First-principles data

Task: estimate the r²SCAN+rVV10 + harmonic transition-state theory on rescaled r²SCAN geometries and vibrations result for C migration by the interstitial mechanism in TiSi2 (space group Fddd) (with a the shortest axis and c the longest, in the slowest direction, along [001]) (remark: not checked against measurements; the barrier for three-dimensional diffusion is at rougher settings).
Answer: log10 of the diffusion coefficient in m²/s at 100 °C -21.2, log10 of the diffusion coefficient in m²/s at 400 °C -14.7, log10 of the diffusion coefficient in m²/s at 800 °C -11.6, activation energy for diffusion from the Arrhenius slope at 400 °C 1.09 eV and log10 of the diffusion pre-exponential factor D_0 (m²/s) at 400 °C -6.5

Q: What does RPBE + harmonic transition-state theory on rescaled r²SCAN geometries and vibrations give for diffusion of interstitial phosphorus in hexagonal Ru (space group P6₃/mmc) (parallel to [001], where diffusion is fastest) (remark: not checked against measurements; the small cell strains the interstitial, raising its energy; the small cell strains the saddle, raising its energy; most of the impurity would be trapped at vacancies, so a measured diffusivity would be lower)?
A: The log10 of the diffusion coefficient in m²/s at 100 °C is -18.2, the log10 of the diffusion coefficient in m²/s at 400 °C is -12.9, the log10 of the diffusion coefficient in m²/s at 800 °C is -10.5, the activation energy for diffusion from the Arrhenius slope at 400 °C is 0.88 eV and the log10 of the diffusion pre-exponential factor D_0 (m²/s) at 400 °C is -6.4.

Task: estimate the r²SCAN + harmonic transition-state theory result for diffusion of interstitial boron in cubic OsAl (space group Pm-3m) (remark: not checked against measurements).
Answer: log10 of the diffusion coefficient in m²/s at 100 °C -30.0, log10 of the diffusion coefficient in m²/s at 400 °C -19.1, log10 of the diffusion coefficient in m²/s at 800 °C -14.0, activation energy for diffusion from the Arrhenius slope at 400 °C 1.82 eV and log10 of the diffusion pre-exponential factor D_0 (m²/s) at 400 °C -5.5

Task: estimate the PBEsol + harmonic transition-state theory on rescaled r²SCAN geometries and vibrations result for diffusion of interstitial fluorine in tetragonal TiAl (space group P4/mmm) (direction of minimum diffusivity, lying in the (001) plane) (remark: not checked against measurements; run without spin, though r2SCAN would give the crystal moments).
Answer: log10 of the diffusion coefficient in m²/s at 100 °C -15.3, log10 of the diffusion coefficient in m²/s at 400 °C -11.4, log10 of the diffusion coefficient in m²/s at 800 °C -9.6, activation energy for diffusion from the Arrhenius slope at 400 °C 0.65 eV and log10 of the diffusion pre-exponential factor D_0 (m²/s) at 400 °C -6.5

Task: estimate the RPBE + harmonic transition-state theory on rescaled r²SCAN geometries and vibrations result for B migration by the interstitial mechanism in W (space group Im-3m) (remark: the same calculation in r2SCAN missed its lab check on diffusivities).
Answer: log10 of the diffusion coefficient in m²/s at 100 °C -27.8, log10 of the diffusion coefficient in m²/s at 400 °C -18.4, log10 of the diffusion coefficient in m²/s at 800 °C -13.9, activation energy for diffusion from the Arrhenius slope at 400 °C 1.58 eV and log10 of the diffusion pre-exponential factor D_0 (m²/s) at 400 °C -6.5

Q: What does r²SCAN+rVV10 + harmonic transition-state theory on rescaled r²SCAN geometries and vibrations give for N migration by the interstitial mechanism in Mo (space group Im-3m) (remark: the same calculation in r2SCAN missed its lab check on diffusivities)?
A: The log10 of the diffusion coefficient in m²/s at 100 °C is -18.3, the log10 of the diffusion coefficient in m²/s at 400 °C is -13.2, the log10 of the diffusion coefficient in m²/s at 800 °C is -10.9, the activation energy for diffusion from the Arrhenius slope at 400 °C is 0.85 eV and the log10 of the diffusion pre-exponential factor D_0 (m²/s) at 400 °C is -6.9.

Task: estimate the PBEsol + harmonic transition-state theory on rescaled r²SCAN geometries and vibrations result for diffusion of interstitial hydrogen in trigonal Ta₂C (space group P-3m1) (tunnelling ignored, direction of most rapid transport, along the (001) planes) (remark: not checked against measurements).
Answer: log10 of the diffusion coefficient in m²/s at 100 °C -12.7, log10 of the diffusion coefficient in m²/s at 400 °C -9.8, log10 of the diffusion coefficient in m²/s at 800 °C -8.5, activation energy for diffusion from the Arrhenius slope at 400 °C 0.47 eV and log10 of the diffusion pre-exponential factor D_0 (m²/s) at 400 °C -6.3

Q: What does RPBE + harmonic transition-state theory on rescaled r²SCAN geometries and vibrations give for diffusion of interstitial bromine in tetragonal CuAl₂ (space group I4/mcm) (direction of minimum diffusivity, lying in the (001) plane) (remark: not checked against measurements; the small cell strains the interstitial, raising its energy; the small cell strains the saddle, raising its energy; the whole cell distorts at a saddle, so it may depend much on the cell's size; one saddle of the network is mostly a move of host atoms, with an assumed prefactor; one hop wasn't confirmed by a DFT saddle, so a barrier may be higher; most of the impurity would be trapped at vacancies, so a measured diffusivity would be lower)?
A: The log10 of the diffusion coefficient in m²/s at 100 °C is -26.9, the log10 of the diffusion coefficient in m²/s at 400 °C is -17.5, the log10 of the diffusion coefficient in m²/s at 800 °C is -13.1, the activation energy for diffusion from the Arrhenius slope at 400 °C is 1.56 eV and the log10 of the diffusion pre-exponential factor D_0 (m²/s) at 400 °C is -5.8.

Task: estimate the r²SCAN + harmonic transition-state theory result for F migration by the interstitial mechanism in TiAl3 (space group I4/mmm) (in the slowest direction, along [001]) (remark: not checked against measurements).
Answer: log10 of the diffusion coefficient in m²/s at 100 °C -15.7, log10 of the diffusion coefficient in m²/s at 400 °C -11.5, log10 of the diffusion coefficient in m²/s at 800 °C -9.6, activation energy for diffusion from the Arrhenius slope at 400 °C 0.69 eV and log10 of the diffusion pre-exponential factor D_0 (m²/s) at 400 °C -6.4

Q: What does r²SCAN + harmonic transition-state theory give for an added nitrogen atom in amorphous Ti₃₇Al₂₇C₃₆ (over-barrier hopping only, averaged over simulation cells) (remark: not checked against measurements; the glass itself settled at a site, which makes this unsure; for H in metallic glasses such barriers are mostly above the measured ones; a learned potential made the glass; may be off by several orders of magnitude)?
A: The log10 of the diffusion coefficient in m²/s at 25 °C is -35.4, the log10 of the diffusion coefficient in m²/s at 100 °C is -29.6 and the log10 of the diffusion coefficient in m²/s at 400 °C is -19.4.

Q: What does r²SCAN+rVV10 + harmonic transition-state theory on rescaled r²SCAN geometries and vibrations give for diffusion of interstitial carbon in tetragonal Ti₂N (space group P4₂/mnm) (C on the N site with that atom kicked out in the ground state, along the fastest diffusion direction, [001]) (remark: not checked against measurements; the lowest interstitial has a host atom off its site, which may take a high barrier to reach; in the undisturbed crystal it would dissolve less, bind to vacancies much more strongly and perhaps move faster; reaching this path from the most stable site may cost more)?
A: The log10 of the diffusion coefficient in m²/s at 100 °C is -18.4, the log10 of the diffusion coefficient in m²/s at 400 °C is -13.4, the log10 of the diffusion coefficient in m²/s at 800 °C is -11.1, the activation energy for diffusion from the Arrhenius slope at 400 °C is 0.82 eV and the log10 of the diffusion pre-exponential factor D_0 (m²/s) at 400 °C is -7.3.

Q: What does r²SCAN + harmonic transition-state theory on rescaled RPBE geometries and vibrations give for diffusion of interstitial nitrogen in cubic Co (space group Fm-3m) (ferromagnetic state) (remark: the same calculation in RPBE missed its lab check on diffusivities; this functional tends to overestimate metals' moments)?
A: The log10 of the diffusion coefficient in m²/s at 100 °C is -27.5, the log10 of the diffusion coefficient in m²/s at 400 °C is -18.0, the log10 of the diffusion coefficient in m²/s at 800 °C is -13.6, the activation energy for diffusion from the Arrhenius slope at 400 °C is 1.57 eV and the log10 of the diffusion pre-exponential factor D_0 (m²/s) at 400 °C is -6.2.

Q: What does r²SCAN + harmonic transition-state theory give for diffusion of interstitial carbon in cubic Nb (space group Im-3m) (remark: this method missed its lab check on diffusivities)?
A: The log10 of the diffusion coefficient in m²/s at 100 °C is -25.1, the log10 of the diffusion coefficient in m²/s at 400 °C is -16.8, the log10 of the diffusion coefficient in m²/s at 800 °C is -13.0, the activation energy for diffusion from the Arrhenius slope at 400 °C is 1.37 eV and the log10 of the diffusion pre-exponential factor D_0 (m²/s) at 400 °C is -6.6.

Q: What does r²SCAN+rVV10 + harmonic transition-state theory on rescaled r²SCAN geometries and vibrations give for S migration by the interstitial mechanism in Cu (space group Fm-3m) (remark: not checked against measurements; the small cell strains the saddle, raising its energy; most of the impurity would be trapped at vacancies, so a measured diffusivity would be lower)?
A: The log10 of the diffusion coefficient in m²/s at 100 °C is -14.8, the log10 of the diffusion coefficient in m²/s at 400 °C is -10.9, the log10 of the diffusion coefficient in m²/s at 800 °C is -9.1, the activation energy for diffusion from the Arrhenius slope at 400 °C is 0.64 eV and the log10 of the diffusion pre-exponential factor D_0 (m²/s) at 400 °C is -6.1.

Q: What does r²SCAN+rVV10 + harmonic transition-state theory on rescaled r²SCAN geometries and vibrations give for diffusion of interstitial nitrogen in cubic Ir (space group Fm-3m) (remark: the same calculation in r2SCAN missed its lab check on diffusivities)?
A: The log10 of the diffusion coefficient in m²/s at 100 °C is -36.7, the log10 of the diffusion coefficient in m²/s at 400 °C is -23.1, the log10 of the diffusion coefficient in m²/s at 800 °C is -16.8, the activation energy for diffusion from the Arrhenius slope at 400 °C is 2.27 eV and the log10 of the diffusion pre-exponential factor D_0 (m²/s) at 400 °C is -6.1.

Task: estimate the PBEsol + harmonic transition-state theory on rescaled r²SCAN geometries and vibrations result for diffusion of interstitial nitrogen in cubic Pd (space group Fm-3m) (remark: the same calculation in r2SCAN missed its lab check on diffusivities; run without spin, though r2SCAN would give the crystal moments).
Answer: log10 of the diffusion coefficient in m²/s at 100 °C -21.2, log10 of the diffusion coefficient in m²/s at 400 °C -14.6, log10 of the diffusion coefficient in m²/s at 800 °C -11.6, activation energy for diffusion from the Arrhenius slope at 400 °C 1.09 eV and log10 of the diffusion pre-exponential factor D_0 (m²/s) at 400 °C -6.4

Task: estimate the PBEsol + harmonic transition-state theory on rescaled r²SCAN geometries and vibrations result for H migration by the interstitial mechanism in Pd2Si (space group P-62m) (no tunneling, in the slowest direction, along [001]) (remark: not checked against measurements).
Answer: log10 of the diffusion coefficient in m²/s at 100 °C -13.9, log10 of the diffusion coefficient in m²/s at 400 °C -10.8, log10 of the diffusion coefficient in m²/s at 800 °C -9.4, activation energy for diffusion from the Arrhenius slope at 400 °C 0.51 eV and log10 of the diffusion pre-exponential factor D_0 (m²/s) at 400 °C -6.9

Q: What does RPBE + harmonic transition-state theory on rescaled r²SCAN geometries and vibrations give for diffusion of interstitial oxygen in orthorhombic TiSi (space group Pnma) ([001] direction, where diffusivity is lowest) (remark: not checked against measurements; most of the impurity would be trapped at vacancies, so a measured diffusivity would be lower)?
A: The log10 of the diffusion coefficient in m²/s at 100 °C is -22.6, the log10 of the diffusion coefficient in m²/s at 400 °C is -15.4, the log10 of the diffusion coefficient in m²/s at 800 °C is -12.1, the activation energy for diffusion from the Arrhenius slope at 400 °C is 1.20 eV and the log10 of the diffusion pre-exponential factor D_0 (m²/s) at 400 °C is -6.5.

Q: What does r²SCAN + harmonic transition-state theory give for diffusion of interstitial nitrogen in cubic Al (space group Fm-3m) (remark: this method missed its lab check on diffusivities)?
A: The log10 of the diffusion coefficient in m²/s at 100 °C is -20.1, the log10 of the diffusion coefficient in m²/s at 400 °C is -13.8, the log10 of the diffusion coefficient in m²/s at 800 °C is -10.8, the activation energy for diffusion from the Arrhenius slope at 400 °C is 1.06 eV and the log10 of the diffusion pre-exponential factor D_0 (m²/s) at 400 °C is -5.8.

Task: estimate the RPBE + harmonic transition-state theory on rescaled r²SCAN geometries and vibrations result for diffusion of interstitial fluorine in hexagonal Ti (space group P6₃/mmc) (along the fastest diffusion direction, nearly isotropic) (remark: not checked against measurements).
Answer: log10 of the diffusion coefficient in m²/s at 100 °C -22.6, log10 of the diffusion coefficient in m²/s at 400 °C -15.3, log10 of the diffusion coefficient in m²/s at 800 °C -11.8, activation energy for diffusion from the Arrhenius slope at 400 °C 1.24 eV and log10 of the diffusion pre-exponential factor D_0 (m²/s) at 400 °C -6.0

Task: estimate the r²SCAN + harmonic transition-state theory result for diffusion of interstitial nitrogen in cubic NiAl (space group Pm-3m) (remark: not checked against measurements).
Answer: log10 of the diffusion coefficient in m²/s at 100 °C -13.2, log10 of the diffusion coefficient in m²/s at 400 °C -10.3, log10 of the diffusion coefficient in m²/s at 800 °C -9.0, activation energy for diffusion from the Arrhenius slope at 400 °C 0.47 eV and log10 of the diffusion pre-exponential factor D_0 (m²/s) at 400 °C -6.8

Q: What does RPBE + harmonic transition-state theory on rescaled r²SCAN geometries and vibrations give for an added oxygen atom in amorphous Ir₄₅Ta₅₅ (over-barrier hopping only, averaged over simulation cells) (remark: not checked against measurements; a site's energy may be too low, if the glass itself settled; for H in metallic glasses such barriers are mostly above the measured ones; a learned potential made the glass; may be off by several orders of magnitude)?
A: The log10 of the diffusion coefficient in m²/s at 25 °C is -40.4, the log10 of the diffusion coefficient in m²/s at 100 °C is -33.6 and the log10 of the diffusion coefficient in m²/s at 400 °C is -21.5.

Q: What does r²SCAN + harmonic transition-state theory give for Cl migration by the interstitial mechanism in Rh (space group Fm-3m) (remark: not checked against measurements; the small cell strains the interstitial, raising its energy; the small cell strains the saddle, raising its energy; most of the impurity would be trapped at vacancies, so a measured diffusivity would be lower)?
A: The log10 of the diffusion coefficient in m²/s at 100 °C is -24.0, the log10 of the diffusion coefficient in m²/s at 400 °C is -16.1, the log10 of the diffusion coefficient in m²/s at 800 °C is -12.4, the activation energy for diffusion from the Arrhenius slope at 400 °C is 1.31 eV and the log10 of the diffusion pre-exponential factor D_0 (m²/s) at 400 °C is -6.2.

Q: What does r²SCAN + harmonic transition-state theory give for an added hydrogen atom in amorphous Ta₄N₅ (over-barrier hopping only, averaged over simulation cells) (remark: not checked against measurements; for H in metallic glasses such barriers are mostly above the measured ones; a learned potential made the glass; may be off by several orders of magnitude)?
A: The log10 of the diffusion coefficient in m²/s at 25 °C is -37.0, the log10 of the diffusion coefficient in m²/s at 100 °C is -30.8 and the log10 of the diffusion coefficient in m²/s at 400 °C is -19.9.